DFT results

RPBE-D3//r2SCAN+rVV10 gives atomic H adsorbed on hydroxylated rutile SnO2(110), with 4.7 terminal OH and 4.7 bridging OH per nm² (coverage 0.78 per nm²) (remark: not checked against measurements; a self-trapped state could be lower; the gap nearly closes, so it's sensitive to the cell and method; depends on the slab's thickness; a bond of the surface opens) an energy of adsorption, negative when adsorption is favorable of -2.75 eV and an adsorption energy referenced to half a gas-phase H2 molecule of -0.46 eV.
r2SCAN-D4//ωB97X-D3(BJ) predicts that the association complex formed by TaF5 and Al(CH3)2Cl in the gas phase before they exchange ligands to yield TaClF4 and Al(CH3)2F (singlet) (remark: not checked against measurements) has a ΔH_298 with respect to the isolated reactants of -99.0 kJ mol⁻¹.